At the PET-MAD-S 1.6 (machine-learned potential) level, Bi substituting for Se (next to 3 Ti) in TiMoSe2Te2 (P3m1) (1 in 8) (remark: doubtful: it includes the strain energy of another functional's geometry) shows a substitution energy of 2.39 eV.